DFT results

Within rVV10, Mo1 S2 Se6 W3 (P3m1, #156) (+0.75% biaxial strain in the (0001) plane) is found to have a calculated band gap of 0.36 eV. Within AM05, As1 C2 Se1 Zr4 (P-6m2, #187) is found to have a calculated band gap of 0.00 eV. Within DFT (r2SCAN), Ru1 Se2 (Pnnm, #58) is found to have a calculated band gap of 0.81 eV. Measurements on Ru1 Se2 (Pa-3) find a band gap of 0.9 eV. As2 Se3 (C2/m, #12) (-1.5% uniaxial strain along [010]) was studied in HSE06+D3(BJ), where its calculated band gap equals 0.93 eV. Experiment gives unstrained As2 Se3 (amorphous) an optical gap of 1.77 eV.